Computed values

K<sub>3</sub>O<sub>7</sub>ScSi<sub>2</sub> (space group P6<sub>3</sub>/mmc, #194) by r2SCAN (remark: without LO-TO splitting) -> highest zone-center phonon frequency 1090 cm-1
Bi<sub>2</sub>PdPt (space group P-3m1, #164) by r2SCAN -> phonon-limited resistivity at 300 K 13.4 μΩ cm
Cu<sub>3</sub>Rb<sub>3</sub>Sb<sub>2</sub> (space group R-3m, #166) by HSE06 -> volume 32.2 Å³/atom
BaFeLaO<sub>4</sub> (space group I4mm, #107) by r2SCAN -> density-of-states mass of the electrons 29.91 mₑ, electron mass in the lightest direction 23.03 mₑ, electron mass in the heaviest direction 27.89 mₑ, electrons' distance to the next band at their edge 0.05 eV, density-of-states mass of the holes 3.23 mₑ, hole mass in the lightest direction 0.52 mₑ